First-principles data

K2HgO2(100) slab (I4/mmm, No. 139), 7.8 Å slab; DFT-PBEsol; ionisation energy 2.85 eV
Hf2TiC3 (I4/mmm, No. 139), N(C) center (next to 5 Hf and 1 Ti), site fraction 1/15; r²SCAN+D3(BJ); substitution energy E_sub -2.36 eV
TaWS4 (Pmma, No. 51); PBE+D3(BJ); V/N 18.1 A^3/atom
AlIn5P2As3Sb (Cm); DFT-r2SCAN; mass density 5.084 g cm⁻³; average nearest-neighbor distance ⟨dNN⟩ 2.566 Å; length of lattice vector a 18.55 Å; unit-cell edge length b 4.262 Å; c-axis lattice parameter 8.577 Å; interaxial angle β in the conventional cell 103.4 degrees
KC(100) slab (Immm, No. 71), 4.7 Å slab; PBE+D3 (remark: doubtful: it includes the strain energy of another functional's geometry); surface formation energy 0.37 J/m2
Ta3Nb2C5 (R-3m, No. 166), B(C) center (next to 6 Nb), 6.67% B-doped; DFT-PBEsol; N(E) within ~0.4 eV of EF 0.330 states/eV per atom
ZrVS4 (P-6m2), under +1% of biaxial strain in the (0001) plane; optB86b-vdW; N(E) within ~0.4 eV of EF 0.436 states/eV per atom; degree of spin polarisation around EF -14.25 %; maximum spin magnetic moment on a single atom 0.763 μ_B
BN, sheet; DFT-PBE; ionisation energy 5.82 eV
GaS, sheet; DFT-r2SCAN; CBM depth below vacuum 3.70 eV
InN, V(N)[0] center, simulation box of 36 atoms; PBEsol+D3; calculated widest band gap in the vicinity of the Fermi level 0.914 eV; calculated energy separation between the highest filled and lowest empty states 0.000 eV; vs observed: undoped InN (P63mc): band gap 0.7 eV (300 K, direct)
WMoS2Te2 (P3m1, No. 156), Fe(W) center, site fraction 1/4; rev-vdW-DF2; net spin magnetic moment per cell 2.003 μ_B; maximum spin magnetic moment on a single atom 1.861 μ_B
InSn(010) slab (C2/m, No. 12), 9.9 Å slab; DFT-PBEsol; surface formation energy 0.47 J/m2
TaMoS4 (P-6m2, No. 187), V(S)[0] center (next to 3 Ta), simulation box of 24 atoms; PBE+D3(BJ); average outward displacement of the defect's nearest neighbors 0.142 Å; maximum host-atom displacement Δr_max 0.303 Å
MnGa, (110) film, slab thickness ca. 9 Å, Miller indices {100} in the underlying cubic lattice, Sn substitution at the outermost Ga positions; revPBE; net spin moment 1.26 μB per atom
Co (Fm-3m), (110) surface, 8.6 Å film; EAM (force field); surface formation energy 2.58 J/m2; vs observed: Co (Fm-3m): mean surface energy 2.282 J/m² (high temperature, near melting point)
Na2TaNbO6 (C2, No. 5); SevenNet-l3i5 (machine-learned potential); modulus of rigidity (Hill average) 24.69 GPa; polycrystalline Young's modulus (Hill) 66.02 GPa; max. Γ phonon freq. (computed cell) 717.8 cm^-1; isotropic Poisson ratio (VRH) 0.337; longitudinal acoustic velocity (polycrystalline average) 4.526 km/s; polycrystalline transverse sound velocity 2.244 km/s